DFT results

| formula | space group | method | heat of formation [eV per atom] |
|---|---|---|---|
| Cs2BiF6 | No. 225 | mBEEF | -2.59 |